DFT results

Compound, Symmetry, System, Theory, Remark, Result
InB3P4, P3m1, -, GFN1-xTB (tight binding), -, lowest q = 0 optical phonon frequency ν_opt (minus sign if imaginary) 32.84 cm⁻¹
Ag3NbO4, I-42m, -, HSE06 hybrid DFT, -, E_form -1.20 eV/atom
Hf2VS6, R-3, at 1 GPa, rev-vdW-DF2, -, near-E_F spin polarization 95.18 %; maximum site-projected spin moment 1.024 μ_B
ZnGaF5, Immm, uniaxially strained by +3% along [100], GGA-PBEsol, -, harmonic mean of the directional hole effective masses 1.903 m0; applied uniaxial stress (σ > 0 for tension) 6.138 GPa
Fe2Pt5Zn, I4/mmm, spins antiparallel between neighbouring (001) planes, GGA-PBEsol, -, electronic density of states near the Fermi level (within about 0.4 eV) 0.762 states/eV per atom; maximum site-projected spin moment 2.896 μ_B; energy difference E − E(FM start) -8.16 meV per Fe atom
In7Te, Fm-3m, +0.8% uniaxial strain along [111], HSE06 hybrid DFT, -, energy relative to the unstrained structure -0.079 meV per atom; applied uniaxial stress (σ > 0 for tension) 0.076 GPa
Y5HfN6, C2/m, -, r2SCAN meta-GGA, -, atomic volume 14.0 Å3/atom
ordered HgSe0.75S0.25, P-43m, -, HSE06 hybrid DFT, doubtful: it includes the strain energy of another functional's geometry, E_form -0.28 eV/atom
Y4AlSb5, I4/m, -, mBEEF, doubtful: it includes the strain energy of another functional's geometry, E_form -0.92 eV/atom
K6ZnCdH10, I-42m, +2% biaxial strain in the (001) plane, HSE06@PBE, -, calculated energy band gap 4.68 eV
NiIr2Si2, P-3m1, -, PBEsol+DMFT, -, maximum dynamically screened moment of a d shell in the paramagnetic state 0.092 μ_B; max. instantaneous d moment 0.982 μ_B; quasiparticle mass enhancement 1.113
VZnCd2Sn3, C2/m, -, SevenNet-l3i5 (machine-learned potential), not the ground state; doubtful: it relaxed to a cell whose proportions differ from the given one's by over 8%; without LO-TO splitting, maximum zone-center phonon frequency (no LO-TO splitting) 171 cm⁻¹
Ni4Cu5Ru3, P3m1, -, MACE-MPA-0 (machine-learned potential), without LO-TO splitting, maximum zone-center phonon frequency (no LO-TO splitting) 226 cm⁻¹
HfZr2S2Te4, Cm, -, rev-vdW-DF2, -, atomic volume 27.8 Å3/atom
Ti2Co3Mg2, R3m, -, SevenNet-l3i5 (machine-learned potential), -, atomic volume 14.3 Å3/atom
Na2NiH4, I4/mmm, -, r2SCAN meta-GGA, -, atomic volume 9.6 Å3/atom
Fe2Co, P-3m1, -1.2% biaxial strain in the (0001) plane, HSE06 hybrid DFT, -, electronic density of states near the Fermi level (within about 0.2 eV) 0.260 states/eV per atom; near-E_F spin polarization -25.03 %; maximum site-projected spin moment 2.988 μ_B
TaNbCo4, P-3m1, -, rSCAN, -, magnetization M 1.20 μB/atom
ordered Hf0.25Zr0.75CoPtIn, P-43m, -, GGA-PBEsol, -, magnetization M 0.31 μB/atom
Li6TaBiO8, Fmm2, -2% uniaxial strain along [010], r2SCAN+SOC, -, effective mass of electrons 1.11 m0
V4Mo3Ru2, P-3m1, at 2 GPa, r2SCAN meta-GGA, -, lattice parameter a 4.279 angstrom; lattice parameter c 7.915 angstrom; ρ_calc 9.179 g/cm^3; mean nearest-neighbour distance 2.597 angstrom; shortest center-to-vertex distance in the Ru coordination polyhedron 2.572 angstrom; distance from ruthenium to the furthest atom in its first coordination sphere 3.039 angstrom
scheelite-type SrZnF4, -, -, optB88-vdW, -, calculated energy band gap 5.43 eV
Mg3PN3, P63/mmc, in the unit cell of Mg3BN3, PET-OMat-S (machine-learned potential), -, VRH shear modulus G 40.69 GPa; polycrystalline Young's modulus (Hill) 109.1 GPa; elastic stiffness c11 139.0 GPa; elastic stiffness c12 104.5 GPa; elastic stiffness c13 81.29 GPa; elastic stiffness c33 224.7 GPa
C5H10N2O7P2, P-1, at 2 gigapascals, rVV10, doubtful, effective mass of electrons 5.47 m0